Calculated properties

- 2H-MoS2 [P63/mmc], H interstitial defect: HSE06 total magnetization for charge state q = +1 0 Bohr magnetons, total magnetization for charge state q = 0 1 Bohr magnetons, total magnetization for charge state q = -1 0 Bohr magnetons
- AuAlIn [Fm-3m], random alloy: r²SCAN mean atomic volume 21 A^3/atom
- SrSnTeO6 [P312], Te on Sn's site: r2SCAN with HSE06 band edges (remark: further charges may be stable) (0/2+) thermodynamic transition level above the valence band edge 2.73 eV, (0/2+) thermodynamic transition level below the conduction band edge 1.86 eV
- Sr2NdTaO6 [P21/c], Ta vacancy: DD-RSH-CAM (remark: 4f levels left out) (5-/3-) thermodynamic transition level above the valence band edge 3.27 eV, (5-/3-) thermodynamic transition level below the conduction band edge 3.38 eV
- MgO, pair made of a substitutional Al impurity at the Mg site and a substitutional Ga impurity at the Mg site: HSE06 E_b (energy released on pairing) for (Al(Mg)–Ga(Mg))^2+ formed from Al(Mg)^+ + Ga(Mg)^+ -0.41 eV, E_b (energy released on pairing) for (Al(Mg)–Ga(Mg))^0 formed from Al(Mg)^+ + Ga(Mg)^- 0.37 eV
- ScPt2Si [Cmcm], (100) surface, ending in ScPt2Si over ScPt2Si: r²SCAN direction-averaged surface stress (tensile positive) 1.9 N/m
- cubic Y2O3 [Ia-3], Mg interstitial defect: HSE06 (remark: further charges may be stable) (+/2+) thermodynamic transition level above the valence band edge 4.74 eV, (+/2+) thermodynamic transition level below the conduction band edge 0.91 eV, (0/+) thermodynamic transition level above the valence band edge 5.20 eV, (0/+) thermodynamic transition level below the conduction band edge 0.46 eV
- SrLaO2(O2) [Cm], (100)-oriented surface, outermost layer O, subsurface Sr, from the bulk band edges: r²SCAN electron affinity χ 3.4 eV
- α-SnO [P4/nmm], N on O's site next to a vacancy of Sn: r²SCAN lowest energy found relative to the nearest-neighbour configuration for defects 4.24 Å apart in charge state -3 -0.83 eV, lowest energy found relative to the nearest-neighbour configuration for defects 4.41 Å apart in charge state -3 -0.59 eV
- Al2SnTe [I-42d], (110)-oriented surface, outermost layer Al2SnTe, subsurface Al2SnTe: r2SCAN+rVV10 unoccupied surface-state depth (E_c − E_ss) 0.60 eV, direction-averaged surface stress (tensile positive) 0.7 N/m
- AgZn2AlTe4 [I-42m], (101) surface, ending in half a plane of Ag over Te: r2SCAN+rVV10 out-of-plane displacement of outer silver atoms (positive away from the slab centre) -0.96 Å
- orthorhombic antiperovskite Ba3SiO, (010)-oriented surface, outermost layer half a plane of Ba, subsurface O, from the bulk band edges: r2SCAN+rVV10 IP 1.9 eV
- Nb2PS10 [P21212], As on S's site, site 4c at 0.17 0.11 0.6: r2SCAN+rVV10 with HSE06 band edges (0/+) thermodynamic transition level above the valence band edge 0.30 eV, (0/+) thermodynamic transition level below the conduction band edge 2.06 eV, (-/0) thermodynamic transition level above the valence band edge 1.23 eV, (-/0) thermodynamic transition level below the conduction band edge 1.13 eV
- GdMn0.75Ti0.25O3 [Pnma], random mixed crystal: r2SCAN+U mean atomic volume 12 A^3/atom
- ZnSnSbAs [R3m], (0001)-oriented surface, outermost layer Zn, subsurface As and, on the other side, outermost layer Sb, subsurface Sn: r2SCAN+rVV10 mean surface energy γ 0.36 J/m², azimuthally averaged mean surface stress (tensile > 0) 0.5 N/m
- α-AlF3 [R-3c], (10-14) surface, ending in F over AlF, from the bulk band edges: r²SCAN IP 12.9 eV
- C12H8AgN2O4 [P21/c]: r2SCAN+rVV10 repeat distance per layer in the bulk 4.81 Å, nearest atom-pair distance across the interlayer gap 2.40 Å
- h-GaTe, substitutional F impurity at the Te site: HSE06 (0/+) thermodynamic transition level above the valence band edge 0.20 eV, (0/+) thermodynamic transition level below the conduction band edge 0.69 eV, (-/0) thermodynamic transition level above the valence band edge 0.26 eV, (-/0) thermodynamic transition level below the conduction band edge 0.64 eV
- Si3N4 [P63/m], Zr migration by the interstitial mechanism, β-phase, charge +2, unpaired electrons: 2: r²SCAN barrier to migration in the [0 0 1] direction 0.73 eV
- Ni3Sn [Pmmn], (010)-oriented surface, outermost layer half a plane of NiSn, subsurface 2 Ni: r²SCAN surface energy σ 1.9 J/m²
- Cs2GeSe3 [C2/m], (11-1)-oriented surface, outermost layer Cs, subsurface Se: r2SCAN+rVV10 out-of-plane displacement of outer cesium atoms (positive away from the slab centre) -0.22 Å
- Be2Sn2As3P [C2], Be vacancy: r2SCAN with HSE06 band edges (remark: further charges may be stable) 0–0 transition energy for electron capture starting from charge state 0 0.83 eV, d_FC (electron capture, initial charge state 0) 0.95 eV, ⟨ħω⟩ (e⁻ capture, initial q = 0) 7 meV, lower bound to the Huang-Rhys S factor for electron capture at a centre in charge state 0 136.2, classical barrier for nonradiative electron capture in the 0 charge state 0.00 eV
- Al2(CN2)3 [R-3c], substitutional S impurity at the N site: r2SCAN with HSE06 band edges ZPL position for hole capture by a center of charge -1 2.49 eV, relaxation energy E_rel (hole capture, initial charge -1) 1.44 eV, mean phonon energy ħω for hole capture at q = -1 51 meV, Huang–Rhys factor (lower bound) for hole capture in the -1 charge state 28.3, classical energy barrier for hole capture by multiphonon emission at charge -1 0.19 eV, PL peak position for radiative hole capture by the -1 charge state 1.05 eV
- In8As7P [F-43m], P vacancy: r2SCAN+rVV10 with HSE06 band edges (remark: further charges may be stable) (0/+) thermodynamic transition level above the valence band edge 0.53 eV, (0/+) thermodynamic transition level below the conduction band edge 0.00 eV
- SrCeI4 [C2/c], (010) surface, ending in 2 I over Sr: r²SCAN surface energy σ 0.1 J/m²
- AgCoO2 [P63/mmc], O interstitial, in the growth that favours it most: r2SCAN with HSE06 band edges (remark: further charges may be stable) formation energy at the VBM for charge state 0 3.49 eV, formation energy at the VBM for charge state -1 6.08 eV, formation energy at the VBM for charge state -2 8.42 eV
- Sr(SCN)2 [C2/c], S interstitial: r2SCAN with HSE06 band edges (+/2+) thermodynamic transition level above the valence band edge 0.36 eV, (+/2+) thermodynamic transition level below the conduction band edge 4.65 eV, (0/+) thermodynamic transition level above the valence band edge 0.60 eV, (0/+) thermodynamic transition level below the conduction band edge 4.40 eV, (-/0) thermodynamic transition level above the valence band edge 3.24 eV, (-/0) thermodynamic transition level below the conduction band edge 1.77 eV
- beta-Ga2O3, pair made of a substitutional Hf impurity at the Ga site and a substitutional In impurity at the Ga site: HSE06 E_b (energy released on pairing) for (Hf(Ga)–In(Ga))^+ formed from Hf(Ga)^+ + In(Ga)^0 0.00 eV
- BaTi4O9 [Pmmn], (011) surface, ending in BaO over O, from the bulk band edges: r²SCAN IP 5.9 eV
- AlP0.108As0.892 [F-43m], random alloy: r²SCAN formation enthalpy -0.6 eV/atom
- Sb2Te2Se [R3m]: r2SCAN+rVV10 lattice strain on going from bulk to free-standing monolayer -0.6 %, repeat distance per layer in the bulk 10.06 Å, nearest atom-pair distance across the interlayer gap 3.73 Å
- Mo0.143Hf0.857S2 [P-3m1], random mixed crystal: r2SCAN+rVV10 formation enthalpy -1.6 eV/atom